Computed values

| Formula | System | Functional | Remark | O 1s binding energy shift in the initial-state approximation, relative to the O mean in the pristine film [eV] | O 1s binding energy shift without final-state effects, relative to the same atom in the absence of the defect [eV] |
|---|---|---|---|---|---|
| amorphous phase of InGaZnO₄ (3 K/ps quench) | O atom (bonded to 1 In, 1 Ga and 2 Zn; 3.40 Å from the defect) at interstitial H (charge -1; as a hydroxyl; nearest metals In at 2.5 Å, In at 2.5 Å, In at 2.7 Å, Zn at 2.8 Å and Zn at 2.8 Å) | r²SCAN | not checked against measurements; a learned potential made the glass; it may ionize in a larger cell; metals trap two of the electrons, and in HSE06 such forms are almost never as stable as charge +1; includes a lasting rearrangement of the glass; without the cell's charged background, about 0.2 eV higher per unit of positive charge; with the core hole its sign may differ | -0.22 | -0.12 |